(101) surface of α-cristobalite SiO2 bearing 2.4 trimethylsiloxy and 2.4 OH groups per nm², etch step (*O)Si(CH3)3 + FNO(g) → (*O)SiF(CH3)2 + CH3(NO)(g) (FNO replacing CH3), 1.63 nm² slab cell
functional: r2SCAN+rVV10
remark: not checked against measurements; a better way to the gas may need less; a structure isn't fully relaxed
energy to desorb the gaseous product: 0.37 eV

Si(100)-(2×1), with one H on each dimer atom, etch step (*O)(*Si)(*SiH)SiF + HF(g) + H2O(g) → (*Si)(*SiH)SiF2···*OH + H2O(g) (HF adding across the Si-O back bond, with H2O as the proton's relay; O inserted in one of its back bonds), 1.18 nm² cell
functional: r2SCAN+rVV10
remark: not checked against measurements; a better way to the gas may need less
E_des of the gaseous product: 0.79 eV

beta-Si3N4 (0001) surface, 6.0 NH2/nm² + 6.0 NH/nm², reaction N-Ti(NMe2)3* + NH3 → N-Ti(NH2)(NMe2)2* + HNMe2 (co-reactant's ligand exchange; following N-H* + Ti(NMe2)4 → N-Ti(NMe2)3* + HNMe2; the grafted Ti is bonded to one NH of the surface), in-plane supercell area 1.50 nm²
functional: ωB97M-V//r2SCAN+rVV10
remark: not checked against measurements; includes a rearrangement after desorption
desorption energy of the volatile product: -0.25 eV

fluorinated m-HfO2(-111) with 18.3 F/nm², ligand transfer F* + SiCl2(CH3)2 → Cl* + SiFCl(CH3)2, which hands Cl to a top Hf atom (originally bonded to 5 F and 3 O), 1.31 nm² slab cell
functional: HSE06-D3(BJ)//r2SCAN+rVV10
remark: not checked against measurements; includes a rearrangement after desorption; the ligand ends on another atom; the starting site has a lower form; the surface is metastable, as it has a lower form
energy to desorb the gaseous product: -0.63 eV

GaN(000-1) surface with hydrogen adatoms, reaction Mg(C5H5)2(g) + H* → MgC5H5* + C5H6(g) (exchange with a surface group; the molecule's C atom bonds to the surface group's H atom, and the rest of the molecule stays on the surface) at a surface N atom, θ_H = 0.75 ML, cell area 1.05 nm²
functional: RPBE//r2SCAN+rVV10
remark: not checked against measurements; includes a rearrangement after desorption
desorption energy of the volatile product: -1.34 eV

Cl-covered Si(001)-2×1, reaction P(SiH3)3(g) + Cl* → P(SiH3)2* + SiH3Cl(g) (exchange with a surface group; the two bonds swap partners) at a surface Ge atom next to Ge, 2.36 nm² cell
functional: ωB97M-V//r2SCAN+rVV10
remark: not checked against measurements; includes a rearrangement after desorption
desorption energy of the volatile product: -0.13 eV